DFT results

Crystal, Symmetry, System, Method, Remark, net magnetic moment μ [μB per atom]
Li₃CeBi₂, "P-3m1, #164", (10-10) plane strained biaxially by +1.5%, DFT-HSE06, -, 0.17
Sr₂MnSnO₆, "I4/m, #87", -, PBEsol+SOC, -, 0.30
MgVO₂, "C2/m, #12", uniaxially strained by -1% along [100], PBEsol+U, -, 0.00
Ta₃Cr, "Pm-3n, #223", lattice parameters set to Mo₃Cr values, rMS-RPBEl, -, 0.33
TiMnTe₄, "P-3m1, #164", under +2.25% shear between [11-20] and [0001], rVV10, -, 0.46
InMnGaF₆, "P312, #149", (0001) plane strained biaxially by +3%, DFT-r2SCAN, -, 0.56
ErAuCu₄, "F-43m, #216", (001) plane strained biaxially by -2.4%, DFT-PBEsol, -, 0.42
Mn2SnTe4, Cmmm, -, DFT-PBEsol, not the ground state, 0.00
CaInVF₆, "P312, #149", -, r²SCAN+rVV10, -, 0.22
Ba₂TiMnO₆, "Fm-3m, #225", lattice parameters set to Ba₂ZrMnO₆ values, DFT-r2SCAN, -, 0.30
Ni4Au, R-3m, at 4 GPa, DFT-PBEsol, -, 0.47
NaFeO₆I, "P312, #149", -, DFT-r2SCAN, -, 0.22